DFT results

Interstitial N paired with interstitial O in ruthenium (P6$_3$/mmc, #194) (96-site supercell, 2.48 Å apart, sharing 2 host neighbours, N beside 6 Ru, O beside 4 Ru) was studied in DFT-r2SCAN, where its relaxation volume difference ΔΩ$_{rel}$ (pair minus sum of isolated defects) equals -0.3 Å^3, its maximum host-atom displacement equals 0.39 Å, its N Bader charge equals -1.08 e, its nearest N–Ru separation equals 1.97 Å, its O Bader charge equals -0.96 e and its nearest O–Ru separation equals 1.87 Å. A pair of substitutional Mn and P atoms on the Cu sublattice of copper (Fm$\bar{3}$m, #225) (108-site supercell, 4.41 Å apart, on lattice sites 4.37 Å apart, sharing 2 host neighbours) was studied in DFT-r2SCAN, where its relaxation volume difference ΔΩ$_{rel}$ (pair minus sum of isolated defects) equals -0.1 Å^3, its maximum host-atom displacement equals 0.04 Å, its Mn Bader charge equals 0.72 e, its nearest Mn–Cu separation equals 2.55 Å, its displacement of Mn from the ideal lattice site equals 0.01 Å and its P Bader charge equals -0.57 e. The pair of substitutional Si on the Al site and off-centre substitutional O on the Ni site in nickel monoaluminide (Pm$\bar{3}$m, #221) (CsCl type structure, 108-site supercell, 3.29 Å apart, on lattice sites 2.48 Å apart, sharing no host neighbours, O beside 4 Al and 1 Ni) was studied in DFT-r2SCAN, where its relaxation volume difference ΔΩ$_{rel}$ (pair minus sum of isolated defects) equals -0.1 Å^3, its maximum host-atom displacement equals 0.29 Å, its Si Bader charge equals -0.01 e, its nearest Si–Ni separation equals 2.39 Å, its displacement of Si from the ideal lattice site equals 0.01 Å and its O Bader charge equals -1.71 e.